{"compound": "Si⁰–Si²⁺–O pathway for silicon migration (entry 38, Si–Si distance of 2.34 Å and Si–O–Si angle of 143°) in model A of the interface between (001) silicon and SiO2", "method": "DFT-HSE06", "formation energy relative to the atom in crystalline Si [eV]": 4.20, "energy change in the hop [eV]": 1.07, "migration barrier [eV]": 1.24}